Calculated properties

monoclinic ZrO2 in P21/c, Cl on O's site next to Mg on Zr's site, charge -2, spin 1/2, on the O site with 3 Zr at a mean 2.09 Å, about C1 symmetry, nucleus: Zr with 7 O at 2.05 to 2.29 Å, 3.29 Å from the atom with the most spin | DD-PBE0 on HSE06 geometries (remark: hardly checked against measurements for such a metal; much of the isotropic part may be the PAW potential's error; the isotropic part is numerically unsure by about 3 MHz; the orbital term is left out, and may be large; the isotropic part lacks core polarization) | isotropic component of the ⁹¹Zr hyperfine tensor: 8.75 MHz
HfO2 in Pca21, Si on Hf's site next to Zr on Hf's site, charge -1, spin 1/2, about C1 symmetry, nucleus: Zr with 7 O at 2.06 to 2.26 Å, part of the defect, 3.26 Å from the atom with the most spin | DD-PBE0 on HSE06 geometries (remark: the isotropic part is numerically unsure by about 3 MHz; the electron may be partly the host's own; the isotropic part lacks core polarization) | isotropic component of the ⁹¹Zr hyperfine tensor: 2.00 MHz
ordered Hf0.5Zr0.5O2 in Pc, monoclinic, Al dopant on a Hf site neighboring a W dopant on a Hf site, polar orthorhombic phase, Hf and Zr in alternate (001) planes, charge -1, spin 1, about C1 symmetry, nucleus: Zr with 7 O at 2.09 to 2.29 Å, 3.38 Å from the atom with the most spin | r2SCAN on HSE06 geometries (remark: hardly checked against measurements for such a metal; the isotropic part is numerically unsure by about 3 MHz; the isotropic part lacks core polarization; in a test radical the isotropic part was over 25% off the all-electron value) | isotropic component of the ⁹¹Zr hyperfine tensor: -5.53 MHz